DFT results

According to Tersoff (force field), SiGe [Cm] (+3.6% (001) biaxial strain) has a strain energy E_s of 27.48 meV atom⁻¹ and a mean in-plane normal stress in the tension-positive convention of 5.481 GPa. At the PET-OMAD-S (machine-learned potential) level, CuZr [Cm] (-3% (010) biaxial strain) shows a strain energy E_s of 12.43 meV atom⁻¹ and a mean in-plane normal stress in the tension-positive convention of -4.098 GPa. At the GGA-PBEsol level, Sr2HfTiO6 [P4/mmm] (+1.2% [001] uniaxial strain) shows a strain energy E_s of 1.673 meV atom⁻¹ and an applied uniaxial stress (σ > 0 for tension) of 3.665 GPa. According to GGA-PBE, a 2D form of CaCdCl4 (+3% in-plane uniaxial strain perpendicular to the shortest lattice vector) has a strain energy E_s of 2.204 meV atom⁻¹ and a uniaxial membrane stress (negative in compression) of 0.648 N/m. According to SevenNet-l3i5 (machine-learned potential), ScHf3Al12 [P4mm] (-3% [001] uniaxial strain) has a strain energy E_s of 4.804 meV atom⁻¹ and an applied uniaxial stress (σ > 0 for tension) of -2.918 GPa. According to MACE-MPA-0+D3(BJ) (machine-learned potential), CdZnO2 [P3m1] (-1% (0001) biaxial strain) has a strain energy E_s of 1.281 meV atom⁻¹ and a mean in-plane normal stress in the tension-positive convention of -1.454 GPa. At the SevenNet-0 (machine-learned potential) level, a 2D form of thallous iodide (strained +1% along both in-plane axes) shows a strain energy E_s of 0.823 meV atom⁻¹ and a mean in-plane stress (σ_xx + σ_yy)/2 (negative in compression) of 0.202 N/m. According to GGA-PBEsol, Ge6Sn2Se7Te [Pm] (-1.5% (001) biaxial strain) (remark: doubtful: it relaxed to a cell whose proportions differ from the given one's by over 8%) has a strain energy E_s of 3.911 meV atom⁻¹ and a mean in-plane normal stress in the tension-positive convention of -1.713 GPa. According to r²SCAN+rVV10, CdSn5O6 [Cm] (+1.5% uniaxial strain along [100]) has a strain energy E_s of 1.010 meV atom⁻¹ and an applied uniaxial stress (σ > 0 for tension) of 1.320 GPa. According to PET-OMat-S (machine-learned potential), CoNiSi4 [R-3m] (+2% biaxial strain in the (0001) plane, other dimensions held) has a strain energy E_s of 10.12 meV atom⁻¹ and a mean in-plane normal stress in the tension-positive convention of 6.127 GPa. According to GGA-PBE, beta-Si3N4 [P63/m] (+2.4% uniaxial strain along [0001]) (remark: doubtful) has a strain energy E_s of 8.823 meV atom⁻¹. At the GGA-PBEsol level, copper silver sulfide [Cmcm] (+1.5% (001) biaxial strain) (remark: doubtful: it relaxed to a cell whose proportions differ from the given one's by over 8%) shows a strain energy E_s of 3.555 meV atom⁻¹ and a mean in-plane normal stress in the tension-positive convention of 2.203 GPa. At the PBE+D3(BJ) level, LiBi8InTe14 [P2/m] (-4.5% [010] uniaxial strain) shows a strain energy E_s of 10.48 meV atom⁻¹ and an applied uniaxial stress (σ > 0 for tension) of -2.231 GPa. According to GGA-PBEsol, a 2D form of Bi3SbSe6 (+1% in-plane uniaxial strain perpendicular to the shortest lattice vector) has a strain energy E_s of 0.524 meV atom⁻¹ and a uniaxial membrane stress (negative in compression) of 0.610 N/m. According to GGA-PBE, TaNbAl10 [P312] ((0001) in-plane biaxial strain of +2.25%, no out-of-plane cell relaxation) has a strain energy E_s of 10.52 meV atom⁻¹ and a mean in-plane normal stress in the tension-positive convention of 4.487 GPa. According to MACE-MPA-0 (machine-learned potential), LuNi4P2 [P42/mnm] (-0.75% (100) biaxial strain) has a strain energy E_s of 1.149 meV atom⁻¹ and a mean in-plane normal stress in the tension-positive convention of -1.964 GPa. At the PBE+D3(BJ) level, Pt3SSe3Te2 [P3m1] (+0.5% (0001) biaxial strain) shows a strain energy E_s of 0.533 meV atom⁻¹ and a mean in-plane normal stress in the tension-positive convention of 0.835 GPa. At the r²SCAN level, Cd2SSe [P-4m2] ((001) in-plane biaxial strain of +3%, no out-of-plane cell relaxation) shows a strain energy E_s of 16.43 meV atom⁻¹ and a mean in-plane normal stress in the tension-positive convention of 3.117 GPa. At the SevenNet-l3i5 (machine-learned potential) level, KBiTe2 [R-3m] (+0.8% (0001) biaxial strain) shows a strain energy E_s of 0.658 meV atom⁻¹ and a mean in-plane normal stress in the tension-positive convention of 0.346 GPa. At the PET-OMat-S (machine-learned potential) level, copper zinc tin sulphide [I-4] (+1% (001) biaxial strain) shows a strain energy E_s of 0.957 meV atom⁻¹ and a mean in-plane normal stress in the tension-positive convention of 0.744 GPa. According to SevenNet-l3i5 (machine-learned potential), nickel monoaluminide [R-3m] ((0001) in-plane biaxial strain of +4.5%, no out-of-plane cell relaxation) has a strain energy E_s of 46.68 meV atom⁻¹ and a mean in-plane normal stress in the tension-positive convention of 11.67 GPa. At the PET-OMat-S (machine-learned potential) level, SnSi5C6 [P3m1] (-4.5% (0001) biaxial strain) shows a strain energy E_s of 75.53 meV atom⁻¹ and a mean in-plane normal stress in the tension-positive convention of -25.85 GPa. At the GFN1-xTB (tight binding) level, Zr2WMoS8 [P3m1] (-1.5% [1-100] uniaxial strain) (remark: doubtful: it relaxed to a cell whose proportions differ from the given one's by over 8%) shows a strain energy E_s of 1.545 meV atom⁻¹ and an applied uniaxial stress (σ > 0 for tension) of -1.742 GPa. At the PET-MAD-S 1.6 (machine-learned potential) level, TiMoN2 [C2/m] (+1.6% biaxial strain in the (100) plane) shows a strain energy E_s of 8.316 meV atom⁻¹ and a mean in-plane normal stress in the tension-positive convention of 8.428 GPa.